First-principles data

Compound & Symmetry & System & Theory & Result & lab value \\
\hline
CeFeCoGe2 & I-4m2, No. 119 & - & GGA-PBEsol & lattice constant a 3.993 Å; c-axis lattice parameter 9.868 Å; crystal density 8.448 g/cc; average nearest-neighbor distance 2.472 Å; shortest interatomic distance 2.313 Å & - \\
As2Se3 & - & sheet & LDA & lattice constant a 3.689 Å; lattice parameter b 9.245 Å; vertical height h between the lowest and highest atoms 5.627 Å & - \\
CSi7 & Pmm2, No. 25 & substitutional Al impurity at the C site, substituted fraction x = 1/4 & r²SCAN & lattice constant a 3.704 Å; lattice parameter b 7.451 Å; c-axis lattice parameter 5.228 Å; doped-site bond distance d_avg, averaged over the 4 nearest neighbours 2.433 Å; lattice volume change on a per-atom basis 4.304 % & - \\
ordered Cd0.75Zn0.25Se0.25S0.75 & Pmm2, No. 25 & - & GGA-PBE & lattice constant a 4.153 Å; lattice parameter b 8.271 Å; c-axis lattice parameter 5.900 Å & - \\
HfSi3O8 & C2/m, No. 12 & - & GGA-PBEsol & lattice constant a 8.568 Å; lattice parameter b 5.732 Å; c-axis lattice parameter 4.353 Å & - \\
Pb2AlNbO6 & Pm, No. 6 & - & r²SCAN & lattice constant a 3.932 Å; lattice parameter b 7.818 Å; c-axis lattice parameter 4.003 Å & - \\
ordered Hf0.25Ti0.75O2 & Immm, No. 71 & substitutional Sn impurity at the Ti site (site 1 of 2), substituted fraction x = 1/9 & r²SCAN & lattice constant a 6.093 Å; lattice parameter b 6.586 Å; c-axis lattice parameter 6.629 Å; doped-site bond distance d_avg, averaged over the 6 nearest neighbours 2.054 Å; lattice volume change on a per-atom basis 1.325 % & - \\
calcite (CaCO3) & - & substitutional Cu impurity at the Ca site, x_Cu = 16.7% & GGA-PBEsol & lattice constant a 4.927 Å; c-axis lattice parameter 16.60 Å; doped-site bond distance d_avg, averaged over the 6 nearest neighbours 2.145 Å; lattice volume change on a per-atom basis -4.899 % & - \\
wurtzite InP & P63mc & Cd substituting for In, 1 in 18 & r²SCAN & lattice constant a 4.166 Å; c-axis lattice parameter 6.845 Å; doped-site bond distance d_avg, averaged over the 4 nearest neighbours 2.559 Å; lattice volume change on a per-atom basis -0.157 % & - \\
ordered SbTe0.5Se0.5 & P3m1, No. 156 & substitutional Cl impurity at the Te site (site 2 of 3), substituted fraction x = 1/9 & PBE+D3(BJ) & lattice constant a 4.198 Å; c-axis lattice parameter 22.59 Å; doped-site bond distance d_avg, averaged over the 3 nearest neighbours 2.944 Å; lattice volume change on a per-atom basis 0.029 % & - \\
HfN & P63/mmc, No. 194 & substitutional Zr impurity at the Hf site, biaxial ε_∥ = -3% on (0001), 5.56% Zr & GGA-PBE & lattice constant a 3.056 Å; c-axis lattice parameter 5.526 Å; doped-site bond distance d_avg, averaged over the 6 nearest neighbours 2.260 Å; lattice volume change on a per-atom basis 0.035 % & - \\
HfZr5N6 & P2/m, No. 10 & substitutional O impurity at the N site (site 2 of 4), substituted fraction x = 1/12 & GGA-PBEsol & lattice constant a 5.570 Å; lattice parameter b 3.213 Å; c-axis lattice parameter 7.869 Å; doped-site bond distance d_avg, averaged over the 6 nearest neighbours 2.328 Å; lattice volume change on a per-atom basis 0.065 % & - \\
Sr4In2PN & Amm2, No. 38 & - & GGA-PBE & lattice constant a 5.565 Å; lattice parameter b 3.925 Å; c-axis lattice parameter 22.35 Å; crystal density 4.253 g/cc; average nearest-neighbor distance 2.859 Å; shortest interatomic distance 2.602 Å & - \\
GeSiCSn & R3m & As substituting for Sn, 1 in 7 & GGA-PBEsol & lattice constant a 3.724 Å; c-axis lattice parameter 18.22 Å; doped-site bond distance d_avg, averaged over the 3 nearest neighbours 2.142 Å; lattice volume change on a per-atom basis -0.827 % & - \\
Mo3SnS8 & P-6m2, No. 187 & substitutional Re impurity at the Mo site (site 2 of 2), x_Re = 16.7% & rev-vdW-DF2 & lattice constant a 3.289 Å; c-axis lattice parameter 24.27 Å; doped-site bond distance d_avg, averaged over the 6 nearest neighbours 2.402 Å; lattice volume change on a per-atom basis 0.191 % & - \\
CoAl & R-3m, No. 166 & substitutional Fe impurity at the Co site, substituted fraction x = 1/16 & GGA-PBEsol & lattice constant a 2.680 Å; c-axis lattice parameter 11.56 Å; doped-site bond distance d_avg, averaged over the 12 nearest neighbours 2.582 Å; lattice volume change on a per-atom basis 0.390 % & - \\
Nb2W3Mo2 & Fmm2, No. 42 & substitutional Ta impurity at the Mo site (site 1 of 2), x_Ta = 25% & GGA-PBE & lattice constant a 3.209 Å; lattice parameter b 4.541 Å; c-axis lattice parameter 32.08 Å; doped-site bond distance d_avg, averaged over the 8 nearest neighbours 2.784 Å; lattice volume change on a per-atom basis 0.909 % & - \\
beta-Ag2Te & P21/c & Pb substituting for Ag (8-fold site), 6.25% Pb & r²SCAN & lattice constant a 8.065 Å; lattice parameter b 4.521 Å; c-axis lattice parameter 9.233 Å; doped-site bond distance d_avg, averaged over the 8 nearest neighbours 3.210 Å; lattice volume change on a per-atom basis 3.418 % & - \\
Hf3TiCN3 & P4mm & - & GGA-PBE & lattice constant a 3.192 Å; c-axis lattice parameter 9.001 Å; crystal density 11.54 g/cc; average nearest-neighbor distance 2.192 Å; shortest interatomic distance 2.140 Å & - \\
TiMoS4 & P-6m2, No. 187 & substitutional N impurity at the S site (next to 3 Ti), substituted fraction x = 1/16 & r²SCAN+D3(BJ) & lattice constant a 3.244 Å; c-axis lattice parameter 12.17 Å; doped-site bond distance d_avg, averaged over the 3 nearest neighbours 1.922 Å; lattice volume change on a per-atom basis 0.033 % & - \\
ordered In0.75Ga0.25Te0.25Se0.75 & P3m1, No. 156 & - & r²SCAN+D3(BJ) & lattice constant a 4.031 Å; c-axis lattice parameter 16.96 Å & - \\
HgZnO2 & P3m1 & - & GGA-PBEsol & lattice constant a 3.324 Å; c-axis lattice parameter 5.922 Å & - \\
rhombohedral LaGaO3 & R-3c, No. 167 & - & GGA-PBE & lattice constant a 5.595 Å; c-axis lattice parameter 13.46 Å; crystal density 7.006 g/cc; average nearest-neighbor distance 2.086 Å; shortest interatomic distance 2.004 Å & a = 5.579, c = 13.54 Å (high-temperature, LaAlO3 type, high-temperature phase, hexagonal axes); LaGaO3 (perovskite, Pnma): density 7.208 g/cm³ (from unit-cell volume) \\
NbSi2C3 & I-4m2, No. 119 & - & r²SCAN & lattice constant a 3.166 Å; c-axis lattice parameter 13.96 Å & - \\